Simulation summary

| formula | space group | system | theory | remark | result |
|---|---|---|---|---|---|
| α-cristobalite SiO2(101) slab with single (Q3) silanols at a coverage of 4.9 nm⁻² | - | N atom (in a molecule with no bond to the surface; bonded to 2 H and C; accepting an H bond from O, donating an H bond to O) of intact adsorbed MeNH2, coverage = 0.61/nm2 | HSE06 ΔSCF on r2SCAN+rVV10 geometries | not checked against measurements | core-level N 1s binding-energy shift (relative to N bonded to 2 H and C in gaseous MeNH2) 0.48 eV |
| Pd diffusion in bulk Ru | - | - | PBEsol | the same calculation in r2SCAN missed its lab check | energy of substitutional Pd relative to the lowest-energy Pd configuration there 0.00 eV; substitutional palladium–ruthenium vacancy pair energy relative to the most stable palladium state there 2.83 eV |
| a single Au adatom on Mg(0001) | - | - | r2SCAN+rVV10 | - | energy change for site exchange with a surface atom -0.761 eV |
| corundum (aluminium oxide) | - | vacancy on the O sublattice neighboring a C-for-O substitution, spin magnetic moments of 1 and 0 μB in charge states -1 and -2, respectively, metastable in charge state -2 | DD-r2SCAN | such values missed their lab check | vertical transition energy for radiative electron capture, initial charge state -1 1.96 eV; E_opt (vertical), electron photoionization to the conduction band from charge -2 4.79 eV; vertical emission energy for recombination of a valence band hole with the defect in charge state -2 5.36 eV; Franck-Condon photoionization energy for hole release from charge -1 8.19 eV |
| NH3* dissociation to NH2* + H* on the Ru/Si termination of CsCl-type RuSi(110), N-precovered at 6.2 nm⁻² | - | 0.97 nm² of surface per periodic cell | r2SCAN+rVV10//rev-vdW-DF2 | the same calculation in rev-vdW-DF2 missed its lab check on clean surfaces' barriers; the surface itself rearranges; an adsorbed state may be short-lived | ETS − E(separately adsorbed products) 0.95 eV |
| H at an interstitial site in low-density amorphous InGaZnO4, ρ = 4.75 g cm⁻³ | - | 168-atom supercell, sample 5 | r2SCAN + transition-state theory | a learned potential made the glass; the activation energy is too high, to judge by measurements | log D (base 10, D in cm²/s) at 100 °C with EF pinned at the CBM and trapping in the -1 charge state -20.1; log D (base 10, D in cm²/s) at 200 °C with EF pinned at the CBM and trapping in the -1 charge state -16.1; log D (base 10, D in cm²/s) at 300 °C with EF pinned at the CBM and trapping in the -1 charge state -13.5; log D (base 10, D in cm²/s) at 400 °C with EF pinned at the CBM and trapping in the -1 charge state -11.7 |
| amorphous In2O3 | - | O atom (neighbours In at 2.14 Å (which has 6 O), In at 2.16 Å (6 O), In at 2.16 Å (6 O), In at 2.20 Å (6 O)), defect-free, quenched sample 5, 1 eV broadening, energy scale calibrated to ZnO's measured peak | r2SCAN with half a core hole | not checked against measurements; a learned potential made the glass | σ_peak (O K-edge absorption, 1st of 2 peaks) 1.49 Mb; O K-edge absorption cross section at the 2nd of 2 peaks 1.16 Mb |
| zinc-blende GaP | F-43m | Si on Ga's site next to Te on P's site, charge 0, atom: Ga with 3 P at 2.33 to 2.35 Å and 1 Te at 2.61 Å, 2.6 Å from the defect | r2SCAN | - | ground-state q_Bader(Ga) 0.75 e; Ga Bader charge variation ΔQ with respect to the perfect lattice -0.05 e |
| ferroelectric orthorhombic hafnium dioxide | - | N-for-O substitution, O site with Hf coordination number 3 and average bond distance 2.10 Å, supercell moment 1 μB for charge 0, 0 μB for charge -1, metastable atomic arrangement for charge -1 | HISS | such values missed their lab check | relaxation energy in charge state 0, from the equilibrium geometry of charge state -1 1.32 eV; Huang–Rhys factor for lattice relaxation after the charge-state change -1 → 0, evaluated in charge state 0 38; effective phonon energy at charge 0, 0/-1 configuration coordinate 30 meV; relaxation energy in charge state -1, from the equilibrium geometry of charge state 0 1.31 eV; Huang–Rhys factor for lattice relaxation after the charge-state change 0 → -1, evaluated in charge state -1 36; effective phonon energy at charge -1, 0/-1 configuration coordinate 31 meV |
| pre-reactive complex in the gas-phase reaction of Al(CH3)2Cl with HN(CH3)2 forming Al(N(CH3)2)(CH3)Cl and CH4 | - | spin-zero state | PBE0-D3(BJ)//ωB97X-D3(BJ) | not checked against measurements | enthalpy change from the free reactants at 298 K -133.9 kJ/mol |
| gaseous Sn(NEtMe) | - | name: (ethylmethylamido)tin | binary-encounter-Bethe (BEB) theory on G0W0 levels//ωB97X-D3(BJ) | not checked against measurements | E(σ_max) for electron-impact ionization 64 eV |
| step [SiH2(OH)(BH3)]⁻ + S(O)2(OH)(OOH) → [SiH2(OH)(OBH3)]⁻ + H2SO4 in aqueous medium | - | 1 M undissociated species in pure water, implicit solvent only | ωB97M-V/SMD//B3LYP-D4 | checked against only a few measurements | ΔG at 25 °C -499.5 kJ/mol; ΔE_elec of reaction -509.5 kJ/mol |
| Si(100)-(2×1) with the dangling bond of every dimer atom saturated by one F | - | surface F atom (bonded to Al of the adsorbate; 1.0 Å below the adsorbate-free surface's top heavy atom) beside reacted AlEt3 (split into C4H10AlF (with F from the slab, on F) and C2H5 (on Si)), coverage = 0.85/nm2 | r2SCAN on r2SCAN+rVV10 geometries | other products may be lower | ground-state partial charge on F from Bader analysis -0.89 e; q_Bader(F) with the core hole (hole charge included) -0.08 e |
| rutile GeO2 | P42/mnm | Hg on Ge's site, in its lowest form at each charge | HSE06 | the supercell may bias an open shell's anisotropy; not checked against measurements | lowest principal elastic dipole moment at charge 0 (positive sign: defect expands the lattice) 13.6 eV; median of the three elastic dipole tensor eigenvalues for the defect with charge 0 (positive when the crystal tends to expand) 18.2 eV; P1 in the 0 charge state (elastic dipole principal values ordered P1 ≥ P2 ≥ P3, positive for dilatation of the crystal) 25.3 eV |
| gaseous MgCpPh⁺ | - | doublet, cation of: (cyclopentadienyl)(phenyl)magnesium | ωB97X-D3(BJ) | - | length of the shortest bond between central Mg and ligand C 2.255 Å; center-to-ligand d_max(Mg–C) 2.497 Å; ∠C–Mg–Cp 148 degrees |
| amorphous In-Ga-Zn oxide (In:Ga:Zn = 3:1:1) | - | O atom (bonded to 3 In; to 3 In and 1 Ga without the defect; 3.40 Å from the defect) at interstitial H (charge +1; as a hydroxyl; nearest metals In at 2.4 Å, Zn at 2.6 Å, In at 2.6 Å, In at 2.9 Å and Ga at 3.0 Å) | HSE06 on r2SCAN geometries | such values missed their lab check; a learned potential made the glass | ¹⁷O NMR quadrupolar coupling parameter C_Q 4.29 MHz |
| rutile cell of 16 TiO2 formula units with 1 Ti replaced with Sc and 1 Li inserted interstitially | - | most stable configuration found, fully relaxed cell, P1 symmetry, parent rutile axes a ≤ b, monodomain response at 0 K and fixed strain | r2SCAN+rVV10 with PBEsol's Born charges and ε∞ | this method missed its lab check; the rutile cell can't hold a distortion that may lower it; undoped rutile TiO2 comes out much too soft | average static dielectric constant 162; static dielectric constant along a 138; static dielectric constant along b 145; c-axis static κ 204 |
| single Pd adatom at a densely packed step edge of Nb(110) | - | - | transition-state theory on PBEsol | the same calculation in r2SCAN+rVV10 missed its lab check on barriers | Γ_hop per path on the terrace at 25 °C 29000 s⁻¹; Γ_hop per path on the terrace at 100 °C 1e+06 s⁻¹; Γ_hop per path on the terrace at 250 °C 6e+07 s⁻¹; Γ_hop per path on the terrace at 400 °C 5.7e+08 s⁻¹ |
| wurtzite gallium(III) nitride | No. 186 | In-for-Ga substitution neighboring a Fe-for-Ga substitution, charge 0, spin 5/2, about Cs symmetry, nucleus: Ga with 4 N at 1.94 to 1.95 Å, 3.24 Å from the atom with the most spin, mean of 2 alike | HSE06 | the isotropic part lacks core polarization | ⁶⁹Ga principal hyperfine coupling constant (smallest in magnitude) 4.94 MHz; intermediate-magnitude principal value of the ⁶⁹Ga hyperfine tensor 5.66 MHz; gallium-69 hyperfine parameter along the principal axis of strongest coupling 8.04 MHz |
| Cl on O's site in amorphous In-Zn oxide (In:Zn = 2:1) | - | at an O site originally bonded to In at 2.10 Å, In at 2.18 Å, In at 2.26 Å, In at 2.26 Å | r2SCAN | a learned potential made the glass; not checked against measurements; one site in one model | Fermi level, counted upwards from the conduction band minimum, at which the ion takes two electrons and parts into a neutral O vacancy and a distant ion (charge +1) 0.92 eV |
| the gas-phase ligand exchange Al(CH3CH(CH3)O)(CH3)2 + SiCl(CH3)3 → Al(CH3)2Cl + Si(CH3)3(OCH(CH3)2) | - | - | transition-state theory with Eckart tunneling on PW6B95-D3(BJ)//ωB97X-D3(BJ) | not checked against measurements; overstated, as the saddle lies below the reactants | log₁₀ of the second-order rate constant (cm³ molecule⁻¹ s⁻¹) in the infinite-pressure limit at 100 °C -15.2; log₁₀ of the second-order rate constant (cm³ molecule⁻¹ s⁻¹) in the infinite-pressure limit at 200 °C -15.6; log₁₀ of the second-order rate constant (cm³ molecule⁻¹ s⁻¹) in the infinite-pressure limit at 300 °C -15.8; log₁₀ of the second-order rate constant (cm³ molecule⁻¹ s⁻¹) in the infinite-pressure limit at 400 °C -15.8 |
| N on O's site with added H near the interface of amorphous HfO2 on amorphous In2O3 | - | 0.6 Å into the amorphous In2O3 from interface 1 | HSE06 | one site in one model; the passivant doesn't stay bonded at the defect; this method missed its lab check | one third of the trace of the 14N hyperfine tensor A, atom with the most spin, charge state +3 27.9 MHz |
| Hf–O bond cleavage of the Hf(OH)3–OY(OH)2(H2O) cluster (a doped/mixed HfO2 model) by H2O2 in water, O–O bond retained | - | 3 extra explicit H2O, [etchant] = 1 M, incoming ligand coordinates to the metal first | LC-ωPBE-D3(BJ)/SMD//B3LYP-D4 | this method missed its lab check; includes the metal's uptake of water; the metal may hold too few waters; forms with a further bridge, which can be much lower, were left out | free energy of the product complex with respect to the isolated reactants at 25 °C -97.9 kJ/mol |
| anatase titania | - | Cu-for-Ti substitution, net magnetization 4 μB (q = +1), 3 μB (q = 0) | r2SCAN | the same atoms are lower as another defect; such values missed their lab check | effective phonon energy at charge +1, +1/0 configuration coordinate 31 meV; relaxation energy in charge state 0, from the equilibrium geometry of charge state +1 0.85 eV; Huang–Rhys factor for lattice relaxation after the charge-state change +1 → 0, evaluated in charge state 0 19; effective phonon energy at charge 0, +1/0 configuration coordinate 36 meV; FWHM at 0 K of the luminescence from electron capture by a centre of charge +1 0.46 eV |
| gaseous AlMe(vinyl) | - | name: methyl(vinyl)aluminium | binary-encounter-Bethe (BEB) theory on Hartree-Fock orbitals with an ωB97M-V threshold | this method missed its lab check | total electron ionization (EI) cross-section maximum 11.6 Å² |
| Ga:CdSe in the wurtzite (P6₃mc) phase at [Ga] = 1.1×10²¹ cm⁻³ (6.25% of the Cd sites) | - | periodic dopant array, charge state q = 0, cell fixed to the undoped r2SCAN+rVV10 lattice, no SOC | HSE06 on r2SCAN geometries | not checked against measurements | calculated band gap of the pristine host 1.568 eV |
| diamond-cubic germanium | No. 227 | S at a substitutional site neighboring B at a substitutional site, at the measured lattice, charge 0, spin 1/2, about Cs symmetry, nucleus: Ge with 3 Ge at 2.42 to 2.43 Å, with the most spin | PBEsol on HSE06 geometries | - | net unpaired spin inside the atomic Voronoi polyhedron 0.286 electrons |
| a Si dangling bond (backed by three O) with added SH near the interface of nitrided SiO2 on Si(001) | - | 5.9 Å into the amorphous SiO2 from interface 1 | HSE06 | one site in one model | total spin magnetization in charge state 0 0.00 μB |
| SnO2 in non-crystalline form | - | one H2O molecule, energetically preferred site in one glass model, centered 2.27 Å from the nearest atom of the unperturbed network, closest approach H–O at 1.40 Å, guest at rest | r2SCAN+rVV10 | a learned potential made the glass; for the intact gas, which may also react with the glass | ω_harm of the guest (highest mode, fixed host) 3120 cm-1; guest harm. vib. freq. (2nd highest, glass fixed) 2000 cm-1; harmonic vibrational frequency of the guest's 3rd highest mode with the glass atoms frozen 1550 cm-1; harmonic wavenumber ν̃ of the 4th highest guest mode in a rigid glass matrix 1260 cm-1; harmonic wavenumber ν̃ of the 5th highest guest mode in a rigid glass matrix 1030 cm-1; harmonic wavenumber ν̃ of the 6th highest guest mode in a rigid glass matrix 890 cm-1 |
| aqueous oxidation of the Si-Si bond of SiF-Si at a corner of a ten-atom cage cut from silicon and capped with H, as on a (111) face (a cluster model of silicon) by peracetic acid with HF | - | 3 additional explicit water molecules, 1 M preassociated etchant, stepwise oxidation | B3LYP-D4/C-PCM | this method missed its lab check | free energy rise between the two structures that determine the ωB97M-V barrier (25 °C) 79.7 kJ/mol |
| reaction Mo((CH3)3CN)2Cl2* → Mo(CH3C(CH2)(CH3)N)((CH3)3CN)Cl2* + H* on Mo(110) precovered with 2.3 (CH3)3CN per nm² | - | 1.75 nm² of surface per periodic cell | RPBE//rev-vdW-DF2 | - | saddle-point energy with respect to the gaseous reactant 2.54 eV; change in apparent activation energy relative to the clean surface, both measured from the gas phase 4.00 eV |
| non-crystalline In–Ga–Zn oxide with [In]:[Ga]:[Zn] = 4:1:1 | - | O atom (bonded to 2 In, 1 Ga and 1 Zn; 2.96 Å from the defect) at an O vacancy (charge 0; the missing O was bonded to 4 In; nearest metals In at 1.6 Å, In at 1.9 Å, In at 2.0 Å, In at 2.7 Å and In at 3.6 Å) | HSE06 on r2SCAN geometries | such values missed their lab check; a learned potential made the glass; the sign means little, as η is near 1 | ¹⁷O NMR quadrupolar coupling parameter C_Q -1.94 MHz |